Ca<sub>3</sub>GaN<sub>3</sub> (space group P6<sub>3</sub>/m) / Boltzmann equation in r2SCAN / fraction of the phonon thermal conductivity carried by interband tunneling at 300 K (r2SCAN BTE) 3.25 % / max-to-min anisotropy ratio of the phonon thermal conductivity at 300 K from r²SCAN BTE calculations 1.28 / κ<sub>lat</sub> along the lowest-conductivity axis (T = 300 K, BTE, r²SCAN) 6.92 W m-1 K-1 / mean relative phonon linewidth at 300 K (BTE, r2SCAN) 1.49 % / isotropic average of the lattice thermal conductivity at 300 K at the r2SCAN level 7.6 W m-1 K-1
Zn<sub>2</sub>Ge<sub>2</sub>AsP<sub>3</sub> (space group C2) / Boltzmann equation in r2SCAN / fraction of the phonon thermal conductivity carried by interband tunneling at 300 K (r2SCAN BTE) 0.31 % / max-to-min anisotropy ratio of the phonon thermal conductivity at 300 K from r²SCAN BTE calculations 1.20 / κ<sub>lat</sub> along the lowest-conductivity axis (T = 300 K, BTE, r²SCAN) 25.76 W m-1 K-1 / mean relative phonon linewidth at 300 K (BTE, r2SCAN) 0.70 % / average κ<sub>L</sub> at 300 K (BTE, r2SCAN) 28.03 W m-1 K-1
Ga<sub>5</sub>As<sub>3</sub>S<sub>3</sub> (space group Pmm2) / Boltzmann equation in r2SCAN+rVV10 / fraction of the phonon thermal conductivity carried by interband tunneling at 300 K (r2SCAN BTE) 0.71 % / max-to-min anisotropy ratio of the phonon thermal conductivity at 300 K from r²SCAN BTE calculations 2.68 / κ<sub>lat</sub> along the lowest-conductivity axis (T = 300 K, BTE, r²SCAN) 7.39 W m-1 K-1 / mean relative phonon linewidth at 300 K (BTE, r2SCAN) 0.88 % / average κ<sub>L</sub> at 300 K (BTE, r2SCAN) 13.07 W m-1 K-1 / average lattice thermal conductivity at 300 K for a grain size of 20 nm (r2SCAN+rVV10) 2.99 W m-1 K-1
AlAs / Boltzmann equation in r2SCAN / fraction of the phonon thermal conductivity carried by interband tunneling at 300 K (r2SCAN BTE) 0.00 % / max-to-min anisotropy ratio of the phonon thermal conductivity at 300 K from r²SCAN BTE calculations 1.00 / κ<sub>lat</sub> along the lowest-conductivity axis (T = 300 K, BTE, r²SCAN) 101.92 W m-1 K-1 / mean relative phonon linewidth at 300 K (BTE, r2SCAN) 0.30 % / isotropic average of the lattice thermal conductivity at 300 K at the r2SCAN level 102.0 W m-1 K-1; vs measured: thermal conductivity 0.9 W/(cm K) (300 K, lattice part)
K<sub>4</sub>ThO<sub>4</sub> (space group C2/m) / Boltzmann equation in r2SCAN / fraction of the phonon thermal conductivity carried by interband tunneling at 300 K (r2SCAN BTE) 5.79 % / max-to-min anisotropy ratio of the phonon thermal conductivity at 300 K from r²SCAN BTE calculations 2.75 / lattice thermal conductivity along the least conductive direction at 300 K (r2SCAN) 2.19 W m-1 K-1 / mean relative phonon linewidth at 300 K (BTE, r2SCAN) 3.52 % / average κ<sub>L</sub> at 300 K (BTE, r2SCAN) 3.74 W m-1 K-1
HfSeS (space group P3m1) / Boltzmann equation in r2SCAN+rVV10 / fraction of the phonon thermal conductivity carried by interband tunneling at 300 K (r2SCAN BTE) 0.49 % / max-to-min anisotropy ratio of the phonon thermal conductivity at 300 K from r²SCAN BTE calculations 6.07 / minimum over directions of the lattice thermal conductivity (LTC) at 300 K using r²SCAN with a dispersion correction 2.39 W m-1 K-1 / average frequency-normalised phonon broadening at 300 K from r2SCAN including dispersion interactions 3.1 % / average κ<sub>L</sub> at 300 K (BTE, r2SCAN) 10.46 W m-1 K-1
NaNbS2 (space group P63/mmc) / Boltzmann equation in r2SCAN / fraction of the phonon thermal conductivity carried by interband tunneling at 300 K (r2SCAN BTE) 0.73 % / max-to-min anisotropy ratio of the phonon thermal conductivity at 300 K from r²SCAN BTE calculations 4.07 / κ<sub>lat</sub> along the lowest-conductivity axis (T = 300 K, BTE, r²SCAN) 4.64 W m-1 K-1 / mean relative phonon linewidth at 300 K (BTE, r2SCAN) 0.82 % / average κ<sub>L</sub> at 300 K (BTE, r2SCAN) 14.15 W m-1 K-1 / mean phonon thermal conductivity κ<sub>ph</sub> at 300 K and 20 nm grain size calculated with the r2SCAN functional 5.06 W m-1 K-1
CuMg<sub>2</sub>InS<sub>4</sub> (space group I-42m) / Boltzmann equation in r2SCAN+rVV10 / fraction of the phonon thermal conductivity carried by interband tunneling at 300 K (r2SCAN BTE) 1.91 % / max-to-min anisotropy ratio of the phonon thermal conductivity at 300 K from r²SCAN BTE calculations 1.32 / κ<sub>lat</sub> along the lowest-conductivity axis (T = 300 K, BTE, r²SCAN) 7.09 W m-1 K-1 / mean relative phonon linewidth at 300 K (BTE, r2SCAN) 2.15 % / average κ<sub>L</sub> at 300 K (BTE, r2SCAN) 8.61 W m-1 K-1
Sr<sub>2</sub>CaTeO<sub>6</sub> (space group P2<sub>1</sub>/c) / Boltzmann equation in r2SCAN / fraction of the phonon thermal conductivity carried by interband tunneling at 300 K (r2SCAN BTE) 11.09 % / r2SCAN anisotropy ratio (max/min) of the lattice thermal conductivity κ<sub>L</sub> at 300 K 1.17 / lattice thermal conductivity along the least conductive direction at 300 K (r2SCAN) 2.50 W m-1 K-1 / mean relative phonon linewidth at 300 K (r2SCAN) 2.5 % / average κ<sub>L</sub> at 300 K (BTE, r2SCAN) 2.69 W m-1 K-1
In<sub>3</sub>AsSe<sub>6</sub> (space group P-1) / Boltzmann equation in r2SCAN+rVV10 / fraction of the phonon thermal conductivity carried by interband tunneling at 300 K (r2SCAN BTE) 19.56 % / max-to-min anisotropy ratio of the phonon thermal conductivity at 300 K from r²SCAN BTE calculations 2.30 / κ<sub>lat</sub> along the lowest-conductivity axis (T = 300 K, BTE, r²SCAN) 0.58 W m-1 K-1 / mean relative phonon linewidth at 300 K (BTE, r2SCAN) 3.72 % / average κ<sub>L</sub> at 300 K (BTE, r2SCAN) 0.91 W m-1 K-1 / average lattice thermal conductivity at 300 K for a grain size of 20 nm (r2SCAN+rVV10) 0.595 W m-1 K-1
Cu<sub>2</sub>BeSnTe<sub>4</sub> (space group I-4) / Boltzmann equation in r2SCAN+rVV10 / fraction of the phonon thermal conductivity carried by interband tunneling at 300 K (r2SCAN BTE) 0.57 % / max-to-min anisotropy ratio of the phonon thermal conductivity at 300 K from r²SCAN BTE calculations 1.17 / κ<sub>lat</sub> along the lowest-conductivity axis (T = 300 K, BTE, r²SCAN) 8.39 W m-1 K-1 / mean relative phonon linewidth at 300 K (BTE, r2SCAN) 1.01 % / average κ<sub>L</sub> at 300 K (BTE, r2SCAN) 9.36 W m-1 K-1
Zn<sub>3</sub>BeTe<sub>4</sub> (space group P-43m) / Boltzmann equation in r2SCAN+rVV10 / fraction of the phonon thermal conductivity carried by interband tunneling at 300 K (r2SCAN BTE) 1.00 % / max-to-min anisotropy ratio of the phonon thermal conductivity at 300 K from r²SCAN BTE calculations 1.00 / κ<sub>lat</sub> along the lowest-conductivity axis (T = 300 K, BTE, r²SCAN) 16.46 W m-1 K-1 / mean relative phonon linewidth at 300 K (BTE, r2SCAN) 0.70 % / isotropically averaged lattice contribution to the thermal conductivity at 300 K (vdW-corrected r2SCAN) 16.46 W m-1 K-1
BaCu<sub>2</sub>SnSe<sub>4</sub> (space group Ama2) / Boltzmann equation in r2SCAN+rVV10 / fraction of the phonon thermal conductivity carried by interband tunneling at 300 K (r2SCAN BTE) 11.71 % / max-to-min anisotropy ratio of the phonon thermal conductivity at 300 K from r²SCAN BTE calculations 1.44 / κ<sub>lat</sub> along the lowest-conductivity axis (T = 300 K, BTE, r²SCAN) 1.08 W m-1 K-1 / mean relative phonon linewidth at 300 K (BTE, r2SCAN) 4.62 % / average κ<sub>L</sub> at 300 K (BTE, r2SCAN) 1.33 W m-1 K-1
cubic spinel ZnIn<sub>2</sub>O<sub>4</sub> / Boltzmann equation in r2SCAN / fraction of the phonon thermal conductivity carried by interband tunneling at 300 K (r2SCAN BTE) 2.38 % / max-to-min anisotropy ratio of the phonon thermal conductivity at 300 K from r²SCAN BTE calculations 1.00 / κ<sub>lat</sub> along the lowest-conductivity axis (T = 300 K, BTE, r²SCAN) 18.20 W m-1 K-1 / mean relative phonon linewidth at 300 K (BTE, r2SCAN) 1.50 % / isotropic average of the lattice thermal conductivity at 300 K at the r2SCAN level 18.2 W m-1 K-1
KGdTe<sub>2</sub> (space group R-3m) / Boltzmann equation in r2SCAN / fraction of the phonon thermal conductivity carried by interband tunneling at 300 K (r2SCAN BTE) 2.95 % / mean relative phonon linewidth at 300 K (BTE, r2SCAN) 1.47 %
AgCuTiTe3 (space group C2/m) / Boltzmann equation in r2SCAN+rVV10 / fraction of the phonon thermal conductivity carried by interband tunneling at 300 K (r2SCAN BTE) 5.00 % / r2SCAN+rVV10 anisotropy ratio (max/min) of the lattice thermal conductivity at 300 K 1.78 / minimum over directions of the lattice thermal conductivity (LTC) at 300 K using r²SCAN with a dispersion correction 1.21 W m-1 K-1 / average frequency-normalised phonon broadening at 300 K from r2SCAN including dispersion interactions 2.6 % / average κ<sub>L</sub> at 300 K (BTE, r2SCAN) 1.73 W m-1 K-1